Calculated properties

zinc-blende SiC, v$_\text{C}$–H$_\text{i}$ pair, 3C polytype, charge 0, C2v symmetry, atom: the defect's H, with 2 Si as neighbours by r²SCAN => largest principal self-force constant with all other atoms frozen 6.02 eV/Å², on-site force constant along the intermediate principal axis (all other atoms fixed) 3.89 eV/Å², minimum principal value of the onsite force-constant tensor Φ$_{ii}$ (all other atoms clamped) 2.98 eV/Å², decrease in harmonic zero-point energy on replacing hydrogen with deuterium 57 meV
corundum (Al$_{2}$O$_{3}$), Mg$_\text{Al}$–N$_\text{O}$ pair, charge +1, C1 symmetry, atom: the defect's Mg, with 5 O and 1 N as neighbours by r²SCAN => largest principal self-force constant with all other atoms frozen 29.1 eV/Å², on-site force constant along the intermediate principal axis (all other atoms fixed) 14.7 eV/Å², minimum principal value of the onsite force-constant tensor Φ$_{ii}$ (all other atoms clamped) 12.0 eV/Å²
rhombohedral LaAlO$_{3}$, N$_\text{O}$–N$_\text{O}$ pair, charge 0, C1 symmetry, atom: one of the defect's two N, with 1 N, 2 Al and 4 La as neighbours by r²SCAN => largest principal self-force constant with all other atoms frozen 23.7 eV/Å², on-site force constant along the intermediate principal axis (all other atoms fixed) 10.6 eV/Å², minimum principal value of the onsite force-constant tensor Φ$_{ii}$ (all other atoms clamped) 8.74 eV/Å²
wurtzite AlN (P63mc), N on Al's site, charge +3, Cs symmetry, atom: the defect's N, with 3 N as neighbours by r²SCAN => largest principal self-force constant with all other atoms frozen 46.6 eV/Å², on-site force constant along the intermediate principal axis (all other atoms fixed) 38.8 eV/Å², minimum principal value of the onsite force-constant tensor Φ$_{ii}$ (all other atoms clamped) 23.5 eV/Å²